{"compound": "the gas-phase reaction AlCl2(OMe) → AlCl2 + OMe", "method": "r2SCAN-D4//PBE0-D3(BJ)", "remark": "not checked against measurements", "BDE_298 [kJ/mol]": 438.8}
{"compound": "the gas-phase reaction WBr → W + Br", "method": "PBE0-D3(BJ)", "remark": "a ground state's spin is unsure", "BDE_298 [kJ/mol]": 343.1, "entropy of reaction at 298 K and 1 bar [J/(mol K)]": 88}
{"compound": "gas-phase reaction Cr(CO)5(PH3) → Cr(CO)5 + PH3", "method": "PBE0-D3(BJ)", "remark": "this method missed its lab check", "BDE_298 [kJ/mol]": 155.9, "entropy of reaction at 298 K and 1 bar [J/(mol K)]": 158}
{"compound": "the gas-phase reaction Zn(OiPr)2 → Zn(OiPr) + OiPr", "method": "PBE0-D3(BJ)", "remark": "not checked against measurements", "BDE_298 [kJ/mol]": 338.3, "entropy of reaction at 298 K and 1 bar [J/(mol K)]": 184}
{"compound": "the gas-phase reaction YCl2(NCO) → YCl2 + NCO", "method": "CCSD(T)//PBE0-D3(BJ)", "remark": "not checked against measurements", "BDE_298 [kJ/mol]": 514.6}
{"compound": "the gas-phase reaction Nb(NH2)5 → Nb(NH2)4 + NH2", "method": "r2SCAN-D4//PBE0-D3(BJ)", "remark": "not checked against measurements", "BDE_298 [kJ/mol]": 274.0}
{"compound": "gas-phase reaction WCl4(OH)2 → WCl3(OH)2 + Cl", "method": "PBE0-D3(BJ)", "BDE_298 [kJ/mol]": 228.6, "entropy of reaction at 298 K and 1 bar [J/(mol K)]": 150}
{"compound": "gas-phase reaction Pd(dmap)2 → Pd(dmap) + dmap", "system": "dmap: 1-dimethylamino-2-propoxo", "method": "CCSD(T)//PBE0-D3(BJ)", "remark": "not checked against measurements", "BDE_298 [kJ/mol]": 447.6}
{"compound": "the gas-phase reaction Sc(NHMe)3 → Sc(NHMe)2 + NHMe", "method": "r2SCAN-D4//PBE0-D3(BJ)", "remark": "not checked against measurements", "BDE_298 [kJ/mol]": 368.9}
{"compound": "gas-phase reaction SiCl3(NH2) → SiCl2(NH2) + Cl", "method": "CCSD(T)//PBE0-D3(BJ)", "BDE_298 [kJ/mol]": 460.1}
{"compound": "the gas-phase reaction NbCl5(AsH3) → NbCl5 + AsH3", "method": "PBE0-D3(BJ)", "remark": "not checked against measurements", "BDE_298 [kJ/mol]": 46.0, "entropy of reaction at 298 K and 1 bar [J/(mol K)]": 150}
{"compound": "gas-phase reaction SbMe2(NEtMe) → SbMe2 + NEtMe", "method": "r2SCAN-D4//PBE0-D3(BJ)", "remark": "not checked against measurements", "BDE_298 [kJ/mol]": 194.2}
{"compound": "the gas-phase reaction W(CO)5(py) → W(CO)5 + pyridine", "system": "py: pyridine", "method": "ωB97M-V//PBE0-D3(BJ)", "remark": "this method missed its lab check", "BDE_298 [kJ/mol]": 153.7, "ΔG_rxn at 298 K and 1 bar [kJ/mol]": 103, "ΔG_rxn at 500 K and 1 bar [kJ/mol]": 66, "ΔG_rxn at 700 K and 1 bar [kJ/mol]": 29}
{"compound": "gas-phase reaction HfBr(OMe)3 → Hf(OMe)3 + Br", "method": "ωB97M(2)//PBE0-D3(BJ)", "remark": "not checked against measurements", "BDE_298 [kJ/mol]": 454.6}
{"compound": "gas-phase reaction Cu(iPr-fmd)2 → Cu(iPr-fmd) + iPr-fmd", "system": "iPr-fmd: N,N'-diisopropylformamidinato", "method": "PBE0-D3(BJ)", "remark": "not checked against measurements", "BDE_298 [kJ/mol]": 271.2, "entropy of reaction at 298 K and 1 bar [J/(mol K)]": 218}
{"compound": "gas-phase reaction Cu(OiPr) → Cu + OiPr", "method": "PBE0-D3(BJ)", "remark": "not checked against measurements", "BDE_298 [kJ/mol]": 237.3, "entropy of reaction at 298 K and 1 bar [J/(mol K)]": 127}
{"compound": "gas-phase reaction GeH3(iBu) → GeH3 + iBu", "method": "r2SCAN-D4//PBE0-D3(BJ)", "BDE_298 [kJ/mol]": 286.6}
{"compound": "gas-phase reaction SnF4(SMe2) → SnF4 + Me2S", "method": "ωB97M(2)//PBE0-D3(BJ)", "remark": "not checked against measurements", "BDE_298 [kJ/mol]": 92.6}
{"compound": "gas-phase reaction YMe3 → YMe2 + Me", "method": "r2SCAN-D4//PBE0-D3(BJ)", "remark": "not checked against measurements", "BDE_298 [kJ/mol]": 250.1}
{"compound": "gas-phase reaction GeMe3(OMe) → GeMe3 + OMe", "method": "r2SCAN-D4//PBE0-D3(BJ)", "remark": "not checked against measurements", "BDE_298 [kJ/mol]": 363.9}
{"compound": "gas-phase reaction SiMe2F2 → SiMeF2 + Me", "method": "ωB97M(2)//PBE0-D3(BJ)", "BDE_298 [kJ/mol]": 415.1}
{"compound": "gas-phase reaction InH2(SiMe3) → InH2 + SiMe3", "method": "ωB97M(2)//PBE0-D3(BJ)", "remark": "not checked against measurements", "BDE_298 [kJ/mol]": 263.7}
{"compound": "the gas-phase reaction GeCl4(py) → GeCl4 + pyridine", "system": "py: pyridine", "method": "ωB97M(2)//PBE0-D3(BJ)", "remark": "not checked against measurements", "BDE_298 [kJ/mol]": 13.8}
{"compound": "the gas-phase reaction InCl3(AsH3) → InCl3 + AsH3", "method": "r2SCAN-D4//PBE0-D3(BJ)", "remark": "this method missed its lab check", "BDE_298 [kJ/mol]": 55.7}
{"compound": "gas-phase reaction BH3(NMe3) → BH3 + NMe3", "method": "ωB97M-V//PBE0-D3(BJ)", "remark": "this method missed its lab check", "BDE_298 [kJ/mol]": 154.5, "ΔG_rxn at 298 K and 1 bar [kJ/mol]": 107, "ΔG_rxn at 500 K and 1 bar [kJ/mol]": 74, "ΔG_rxn at 700 K and 1 bar [kJ/mol]": 42}
{"compound": "gas-phase reaction GeCl2(OH)2 → GeCl(OH)2 + Cl", "method": "CCSD(T)//PBE0-D3(BJ)", "BDE_298 [kJ/mol]": 391.1}
{"compound": "gas-phase reaction Ti(nBu)Cl3 → TiCl3 + nBu", "method": "r2SCAN-D4//PBE0-D3(BJ)", "BDE_298 [kJ/mol]": 214.9}
{"compound": "gas-phase reaction RhF2 → RhF + F", "method": "r2SCAN-D4//PBE0-D3(BJ)", "remark": "not checked against measurements; spin-orbit coupling is treated only roughly; the program warned about an electronic state", "BDE_298 [kJ/mol]": 451.4}
{"compound": "gas-phase reaction GeCl2(C2H4) → GeCl2 + C2H4", "method": "ωB97M-V//PBE0-D3(BJ)", "remark": "not checked against measurements; a ligand is only loosely held", "BDE_298 [kJ/mol]": 23.4, "ΔG_rxn at 298 K and 1 bar [kJ/mol]": -14, "ΔG_rxn at 500 K and 1 bar [kJ/mol]": -40, "ΔG_rxn at 700 K and 1 bar [kJ/mol]": -66}
{"compound": "gas-phase reaction ReCp(CO)2(N2) → ReCp(CO)(N2) + CO", "method": "CCSD(T)//PBE0-D3(BJ)", "remark": "not checked against measurements; a ground state's spin is unsure", "BDE_298 [kJ/mol]": 270.4}
{"compound": "gas-phase reaction WI5 → WI4 + I", "method": "ωB97M-V//PBE0-D3(BJ)", "remark": "unsure, as CCSD(T) disagrees", "BDE_298 [kJ/mol]": 85.8, "ΔG_rxn at 298 K and 1 bar [kJ/mol]": 50, "ΔG_rxn at 500 K and 1 bar [kJ/mol]": 25, "ΔG_rxn at 700 K and 1 bar [kJ/mol]": 0.0}
{"compound": "the gas-phase reaction Hf(NMe2)2(OH)2 → Hf(NMe2)(OH)2 + NMe2", "method": "PBE0-D3(BJ)", "remark": "not checked against measurements", "BDE_298 [kJ/mol]": 358.1, "entropy of reaction at 298 K and 1 bar [J/(mol K)]": 171}